Calculations on an ordered alloy with Ta substituting for 1 of 16 Mo atoms in Mo [Im-3m, cubic] (neutral Mo$_{15}$Ta supercell, space group Pm-3m, uniaxial tension along [100], transverse stresses relaxed) with r2SCAN yield a true stress at 1% tensile strain of 3.95 GPa, a true stress at 2.5% tensile strain of 9.41 GPa, a true stress at 5% tensile strain of 17.5 GPa, a true stress at 7.5% tensile strain of 24.3 GPa, a true stress at 10% tensile strain of 29.0 GPa and a true stress at 12.5% tensile strain of 31.1 GPa.

With r2SCAN, we obtain for ZrN [Fm-3m] (in tension along [111], other stresses relaxed) (remark: past the first instability in r2SCAN) a true stress at 20% tensile strain of 61.4 GPa, a true stress at 22.5% tensile strain of 67.5 GPa, a true stress at 25% tensile strain of 73.1 GPa, a true stress at 27.5% tensile strain of 78.1 GPa, a true stress at 30% tensile strain of 82.5 GPa and a true stress at 32.5% tensile strain of 86.3 GPa.